Simulation summary

[r2SCAN meta-GGA] (110) BeBr₃₂Cd₇In₁₆ surface (C2/m) (remark: perhaps lowered by a distortion): surface energy = 0.1 J m-2